With PBE, we obtain for the Bi_K^{0} defect in BiKS2 (R-3m) (28-atom cell) (remark: doubtful) a total spin moment per cell of 0.249 μB and a maximum local spin moment of 0.021 μB.
With PBEsol, we obtain for the Va_Ge^{0} defect (site 3 of 5) in SiGe5N8 (Pm) (28-atom cell) a total spin moment per cell of 4.001 μB.
Calculations on the Va_N^{0} defect (next to 1 Al and 3 Ga) in Al2GaN3 (P3m1) (24-atom cell) with PBE0 (remark: doubtful) yield a total spin moment per cell of 0.500 μB and a maximum local spin moment of 0.072 μB.
With PBEsol, we obtain for the Cl_O defect (4-fold site) in LuLaO3 (Pnma) (8.33% Cl) (remark: doubtful) a total spin moment per cell of 0.303 μB and a maximum local spin moment of 0.052 μB.
With rVV10, we obtain for the Va_Se^{0} defect (site 3 of 3) in Zr4S2Se3Te3 (P3m1) (48-atom cell) (remark: doubtful) a total spin moment per cell of 0.231 μB and a maximum local spin moment of 0.017 μB.
Calculations on the C_N defect (site 2 of 3) in Al7YN8 (Cmmm) (6.25% C) with SCAN (remark: doubtful) yield a total spin moment per cell of 1 μB.
Calculations on the Va_N^{0} defect (site 4 of 8) in GeSi2N4 (Pm) (28-atom cell) with revPBE+D3(BJ) (remark: doubtful) yield a total spin moment per cell of 0.500 μB and a maximum local spin moment of 0.242 μB.
Calculations on the Cu_Zn defect (site 2 of 2) in Zn2CdMgO4 (Cm) (1 in 8) with PBE yield a total spin moment per cell of 0.998 μB and a maximum local spin moment of 0.568 μB.